Simulation summary

According to r²SCAN, the (110) face of Ti2NbIn in Fm-3m, No. 225 (slab thickness = 11.6 Å) has a workfunction of 4.41 eV.
At the TPSS level, Pb substituting for Sb (site 2 of 4) in a sheet of Sb4Se3Te3 (1 in 8) (remark: doubtful) shows a workfunction of 5.34 eV.
According to GGA-PBEsol, the (101) face of ZrPd5In4 in P4/mmm, No. 123 (slab thickness = 9.8 Å) has a workfunction of 4.54 eV.
At the r²SCAN level, the (101) face of Nb5VW4 in P4/mmm, No. 123 (slab thickness = 9.4 Å) shows a workfunction of 3.82 eV.
According to r²SCAN, the (110) surface of AgCuSn in F-43m (8.6 Å film) (remark: doubtful) has a workfunction of 4.43 eV.
At the WC level, the (100) face of FeCo5Ni2 in I4/mmm, No. 139 (slab thickness = 5.2 Å) shows a workfunction of 4.41 eV.
At the DFT-LDA level, the (100) face of Y4Al2O in I4/mmm, No. 139 (slab thickness = 11.4 Å) shows a workfunction of 3.19 eV.
According to DFT-LDA, the (0001) face of Ag4CuS2 in R-3m, No. 166 (slab thickness = 7.1 Å) has a workfunction of 4.88 eV.
At the HSE level, the (111) face of La2NiGa6 in Fm-3m, No. 225 (slab thickness = 20.4 Å) shows a workfunction of 3.97 eV.
At the HSE level, the (100) face of CaAgCuSi2 in I-4m2, No. 119 (slab thickness = 8.2 Å) (remark: doubtful) shows a workfunction of 3.91 eV.
According to HSE, the (100) surface of LaPdBi2 in P4/nmm (9.3 Å film) has a workfunction of 3.77 eV.
According to DFT-LDA, the (110) face of WTiO4 in I41md, No. 109 (slab thickness = 11.9 Å) has a workfunction of 5.11 eV.
According to GGA-PBEsol, the (11-20) face of Ir2Rh7 in P-31m, No. 162 (slab thickness = 4.6 Å) has a workfunction of 5.16 eV.
According to GGA-PBEsol, the (100) surface of Co2Pd2Ni5 in C2/m (20.5 Å film) has a workfunction of 4.55 eV.
According to r²SCAN+rVV10, the (001) face of RhPt2 in I41/amd, No. 141 (slab thickness = 5.8 Å) has a workfunction of 5.53 eV.
According to vdW-DF, the (11-20) face of Ni2SnSb in P-6m2, No. 187 (slab thickness = 7.8 Å) has a workfunction of 4.45 eV.